DFT results

Compound & Case & Method & Remark & Harmonic O-H stretching frequency [cm⁻¹] & r(O–H) [Å] & Q$_{B}$(H) [e] \\
\hline
hydrogen interstitial in melt-quenched amorphous InGaZnO$_{4}$ (270 K/ps) & charge +1, as a hydroxyl whose O is bonded to Zn at 1.97 Å, In at 2.13 Å, with the next O 1.71 Å from H & r2SCAN & a learned potential made the glass; this method's wavenumbers just missed their lab check & 3313 & 0.984 & 0.60 \\